Simulation summary

* ordered CdSiSb1.5As0.5 (space group C2): HSE12 (remark: doubtful: it includes the strain energy of another functional's geometry) mixing energy relative to CdSiAs2 and CdSiSb2 in the I-42d structure 13.22 meV atom⁻¹
* UNi4In (space group F-43m), Cd-on-In substitution, 1-in-4 replacement: OFR2 (remark: doubtful: it includes the strain energy of another functional's geometry) energy of substitution 0.2 eV
* Ba5Sr2 (space group R-3m): hybrid DFT (HSE06) (remark: doubtful: it includes the strain energy of another functional's geometry) formation energy from the elements 0.0 eV/atom
* SrH2S2 (space group P-3m1), sheet, N = 2 layers: r²SCAN+D3(BJ) electron affinity χ 1.3 eV
* ordered Sn0.5Si3.5C (space group Cm), neutral missing Si atom (site 4 of 7), 30-atom supercell, elemental reference states: DFT (PBEsol) (remark: doubtful: a missing or small moment may come from starting with too little spin, or none) formation energy 3.3 eV
* ordered Cd0.5Hg0.375Zn0.125S (space group Pm): hybrid DFT (HSE06) calculated largest energy gap near the Fermi level 1.417 eV, calculated HOMO-LUMO gap 1.417 eV
* TiNb2CN2 (space group I4/mmm): PBEsol+DMFT largest lasting magnetic moment of any d shell in the paramagnetic regime 0.093 Bohr magnetons, largest unscreened (instantaneous) d-shell local moment 1.609 Bohr magnetons, quasiparticle mass enhancement 1.107
* palladium(II) selenide (space group P42/m), C-on-Se substitution, 1-in-16 replacement: DFT (r2SCAN) density of states N(E) averaged over approximately EF ± 0.4 eV 0.327 states/eV per atom
* L12 TiPt3 (space group Pm-3m): LDA+U density of states N(E) averaged over approximately EF ± 0.4 eV 0.813 states/eV per atom
* InGaNSb (space group Pmn21), (100) surface, 9.6 Å film: r²SCAN+SOC electron affinity χ 4.3 eV
* TiMoGe4 (space group C2/m), Zr-on-Ti substitution, 1-in-6 replacement: DFT (r2SCAN) density of states N(E) averaged over approximately EF ± 0.4 eV 0.355 states/eV per atom
* Cs2CaClI3 (space group Immm), (100) slab, t_film = 10.7 Å: mBEEF calculated energy band gap 4.5 eV